First-principles data

KLi6IrO6 (space group R-3m), neutral Ir-on-Li antisite, 28-atom cell by PBEsol -> density of states within about 0.4 eV of the Fermi level 0.315 states/eV per atom, spin polarisation near the Fermi level -23.93 %, net spin moment of the cell 1.928 μB, largest spin moment on one atom 0.595 μB
L12 titanium trialuminide, W substitutional on Ti (W_Ti), doped with 6.25% tungsten by r²SCAN+SOC -> density of states within about 0.4 eV of the Fermi level 0.516 states/eV per atom
Mg2Rh5GaB2 (space group P4/mbm), C substituting for B, 1 in 8 by PBEsol -> density of states within about 0.4 eV of the Fermi level 0.269 states/eV per atom
tin germanide (SnGe3) (space group R3m), neutral native Sn interstitial (Sn_i), supercell size: 32 atoms by HSE06 -> density of states within about 0.4 eV of the Fermi level 0.118 states/eV per atom
Ti3Cu (space group P4/mmm), neutral Ti vacancy (next to 12 Ti), 32-atom cell by r²SCAN+rVV10 (remark: doubtful: the average over energy may be far from the value at the Fermi level itself, and can even change the other way) -> density of states within about 0.4 eV of the Fermi level 1.084 states/eV per atom
NbW3S6Se2 (space group P-6m2) by OFR2 -> density of states within about 0.4 eV of the Fermi level 0.226 states/eV per atom
Pd6Sn2P (space group P31m), neutral C interstitial, 27-atom cell by rev-vdW-DF2 -> density of states within about 0.4 eV of the Fermi level 0.351 states/eV per atom
La-Ni-Ag-Zn compound La2NiAgZn (space group P21/m), Li substitutional on Ag (Li_Ag), doped with 12.5% lithium by r²SCAN -> density of states within about 0.4 eV of the Fermi level 0.738 states/eV per atom
Sc2In3 (space group P4/m) by PBEsol -> density of states within about 0.4 eV of the Fermi level 0.702 states/eV per atom
Re-Al compound Re4Al11 (space group P-1) by HSE06 -> density of states within about 0.4 eV of the Fermi level 0.164 states/eV per atom
SrIrRh2Ga4 (space group R-3m), neutral Ir vacancy, 32-atom cell by BEEF-vdW -> density of states within about 0.4 eV of the Fermi level 0.405 states/eV per atom
antiperovskite Co3PdN, In substitutional on Pd (In_Pd), 1 in every 8 substituted by BLYP -> density of states within about 0.4 eV of the Fermi level 1.098 states/eV per atom, spin polarisation near the Fermi level -64.13 %, net spin moment of the cell 37.7 μB, largest spin moment on one atom 1.530 μB